First-principles data

Calculations on the etch step (*NH)SiF3 + HF(g) → *NH2 + SiF4(g) (HF breaking the last Si-N back bond) on α-cristobalite SiO2(101) surface with 4.9 single silanols/nm² (periodic slab with a lateral area of 1.63 nm²) with RPBE//r2SCAN+rVV10 (remark: r2SCAN+rVV10 missed its lab check on barriers; the reference surface relaxed to a lower form; the saddle covers only part of the step) yield an energy barrier from the adsorbed reactants to the transition state of 0.80 eV, a ΔE‡ measured from the separated reactants of 0.57 eV and an activation energy of the reverse reaction starting from the adsorbed products of 1.01 eV.